{"formula": "Ga2 Mg1 Pd2 Zn2", "sg": "R-3m, no. 166", "xc": "r2SCAN", "Ga 4p orbital occupancy per atom": 2.8, "barycentre of the filled part of the Ga 4p band referenced to the Fermi energy [eV]": -3.30}